Computed values

HSE06 with spin-orbit coupling where it matters, over all directions run on BaSr2MgSi2O8 in P-3m1 finished: electron effective mass = 0.42 m_e
r2SCAN, without spin-orbit coupling, over all directions run on BaThO₃ in No. 221 finished: electron effective mass = 0.62 m_e
r2SCAN, without spin-orbit coupling, over all directions run on RbBiSiS4 in P21/c finished: electron effective mass = 0.75 m_e
HSE06 with spin-orbit coupling where it matters, over all directions run on InV3O9 in C2/c finished: electron effective mass = 4.19 m_e
r2SCAN, without spin-orbit coupling, over all directions run on Sr₃CdS₄ in No. 215 finished: electron effective mass = 0.34 m_e
r²SCAN run on ilmenite NaBiO₃ finished: electron effective mass = 0.41 m_e
r2SCAN+rVV10 run on BiCd2O2(AsO4) in Cmc21 finished: electron effective mass = 0.76 m_e
r2SCAN, without spin-orbit coupling, over all directions run on KCu₂VS₄ in No. 40 finished: electron effective mass = 4.53 m_e
HSE06 with spin-orbit coupling where it matters, over all directions run on Ruddlesden-Popper Ba₂SnO₄ finished: electron effective mass = 0.39 m_e
r2SCAN+rVV10 run on Sr3WO6 in R-3 finished: electron effective mass = 1.56 m_e
r2SCAN, over all directions run on TlAsO₂ in No. 9 finished: electron effective mass = 0.53 m_e
HSE06 with spin-orbit coupling where it matters, over all directions run on Ba₃MgSb₂O₉ in No. 194 finished: electron effective mass = 0.40 m_e
r2SCAN, without spin-orbit coupling, over all directions run on KCu2NbS4 in Ama2 finished: electron effective mass = 2.43 m_e